{"compound": "PdP2", "space_group": "C2/c, no. 15", "system": "Ge-for-P substitution", "method": "r2SCAN with HSE06 band edges", "transition level above valence band (0/-1) [eV]": 0.02, "transition level below conduction band (0/-1) [eV]": 0.98}
{"compound": "HfZrO4", "space_group": "Pc", "system": "Sr on Hf's site next to interstitial H, an ordered alloy", "method": "HSE06 hybrid DFT", "remark": "the host may rearrange around Sr_Hf–H_i(+1)", "transition level above valence band (+1/-1) [eV]": 1.10, "transition level below conduction band (+1/-1) [eV]": 4.48}
{"compound": "BaMg2Se3", "space_group": "Immm", "system": "(011) surface, ending in half a plane of Ba over Se, from the bulk band edges", "method": "r2SCAN+rVV10", "ionization potential [eV]": 4.10}
{"compound": "NiAs-type BaO", "method": "r2SCAN meta-GGA", "volume [Å³ per atom]": 20.5}
{"compound": "CuNiV4O12", "space_group": "C2", "system": "(100) surface, ending in 4 O over 2 V and O, from the bulk band edges", "method": "HSE06 hybrid DFT", "ionization potential [eV]": 9.60}
{"compound": "orthorhombic-I ZrO2", "space_group": "Pbca", "system": "Sc on Zr's site", "method": "r2SCAN with HSE06 band edges", "remark": "further charges may be stable", "transition level above valence band (+1/-1) [eV]": 1.01, "transition level below conduction band (+1/-1) [eV]": 4.37}
{"compound": "BaSnO2", "space_group": "P21/c", "system": "(001) surface, ending in O over Ba2Sn2O2", "method": "r2SCAN meta-GGA", "surface energy [J/m²]": 0.59}
{"compound": "V4Co5Sb5", "space_group": "I-4", "system": "(120) surface, ending in V4Co5Sb5 over V4Co5Sb5", "method": "r2SCAN meta-GGA", "work function [eV]": 4.49}
{"compound": "AgCuZnSnTe4", "space_group": "I-4, no. 82", "system": "Tb-for-Ag substitution, in the growth limit that most favours this defect", "method": "r2SCAN+rVV10 with HSE06 band edges", "remark": "further charges may be stable", "formation energy with Fermi level at valence band top (charge +2) [eV]": 2.16, "formation energy with Fermi level at valence band top (charge 0) [eV]": 2.60}
{"compound": "(210)-oriented rock-salt PbTe surface", "space_group": "Fm-3m, no. 225", "system": "PbTe-terminated, with PbTe beneath", "method": "r2SCAN+rVV10", "outer atoms move out from slab middle (Te) [Å]": 0.01, "outer atoms move out from slab middle (Pb) [Å]": -0.24}
{"compound": "Al4CO4", "space_group": "Cmc21, no. 36", "system": "C self-interstitial, in the growth limit that most favours this defect", "method": "r2SCAN with HSE06 band edges", "formation energy with Fermi level at valence band top (charge +2) [eV]": -0.47, "formation energy with Fermi level at valence band top (charge +1) [eV]": 1.46, "formation energy with Fermi level at valence band top (charge 0) [eV]": 4.34, "formation energy with Fermi level at valence band top (charge -1) [eV]": 8.80, "formation energy with Fermi level at valence band top (charge -2) [eV]": 13.68}
{"compound": "C6H6IKO4S", "space_group": "P21/c, no. 14", "method": "r2SCAN+rVV10", "layer electron affinity [eV]": 1.47, "layer thickness between outermost nuclei [Å]": 14.32, "layer spacing in the crystal [Å]": 13.66, "shortest contact between layers [Å]": 2.57}
{"compound": "SnO2", "system": "diffusion of interstitial C, rutile, q = +4", "method": "RPA+ on r2SCAN's orbitals", "remark": "this method missed its lab check", "migration barrier (along [0 0 1]) [eV]": 0.99}
{"compound": "(110)-oriented NiRhBO5 surface", "space_group": "Cc, no. 9", "system": "Ni-terminated, with O beneath", "method": "r2SCAN meta-GGA", "work function [eV]": 6.67}
{"compound": "Na2CuH3", "space_group": "Cmce, no. 64", "system": "H self-interstitial, Δμ from equilibrium with the host's decomposition products", "method": "r2SCAN with HSE06 band edges", "formation energy with Fermi level at valence band top (charge +1) [eV]": -0.31, "formation energy with Fermi level at valence band top (charge 0) [eV]": 1.43, "formation energy with Fermi level at valence band top (charge -1) [eV]": 3.25}
{"compound": "Hf2TeS6", "space_group": "C2/m", "system": "interstitial H", "method": "DD-RSH-CAM", "transition level above valence band (+1/-1) [eV]": 1.46, "transition level below conduction band (+1/-1) [eV]": 0.39}
{"compound": "Cd(H2PO4)2·2H2O", "space_group": "P21/c", "method": "HSE06 hybrid DFT", "calculated layer band gap [eV]": 6.55}
{"compound": "BaAg2GeS4", "space_group": "I-42m, no. 121", "system": "neutral Ge vacancy defect, Ge-rich growth conditions", "method": "r2SCAN meta-GGA", "change of net moment [μB]": 0.0}
{"compound": "ScGeSbO6", "space_group": "P42nm, no. 102", "system": "N-for-O substitution, crystallographic site 4c, frac. coords. [0.18, 0.18, 0.49]", "method": "HSE06 hybrid DFT", "transition level above valence band (0/-1) [eV]": 2.09, "transition level below conduction band (0/-1) [eV]": 1.70}
{"compound": "LaAgOTe", "space_group": "P4/nmm, no. 129", "system": "O vacancy defect", "method": "DD-RSH-CAM", "remark": "further charges may be stable", "transition level above valence band (+2/+1) [eV]": 0.68, "transition level below conduction band (+2/+1) [eV]": 2.01, "transition level above valence band (+1/0) [eV]": 1.65, "transition level below conduction band (+1/0) [eV]": 1.04}
{"compound": "Ge", "system": "Br migration by the interstitial mechanism, diamond-cubic, charge +1", "method": "CCSD(T) embedded in RPA+", "remark": "The program warned of gap_may_close; The program warned of embedding_orbital_count_uncertain and gap_may_close; not checked against measurements", "migration barrier (in all three dimensions) [eV]": 1.70}
{"compound": "BiS2", "space_group": "C2/m", "system": "As on S's site, site 4i at 0.42 0 0.47", "method": "r2SCAN+rVV10 with HSE06 band edges", "transition level above valence band (+3/+1) [eV]": 0.47, "transition level below conduction band (+3/+1) [eV]": 1.22, "transition level above valence band (+1/-1) [eV]": 0.53, "transition level below conduction band (+1/-1) [eV]": 1.16}
{"compound": "Ge3Si13", "space_group": "P1", "system": "Al on Ge's site, site 1a at 0.5 0.82 0.06", "method": "r2SCAN with HSE06 band edges", "transition level above valence band (0/-1) [eV]": 0.03, "transition level below conduction band (0/-1) [eV]": 1.07}
{"compound": "ZnPdF6", "space_group": "R-3, no. 148", "system": "H at an interstitial site", "method": "DD-RSH-CAM", "transition level above valence band (+1/-1) [eV]": 4.32, "transition level below conduction band (+1/-1) [eV]": 2.40}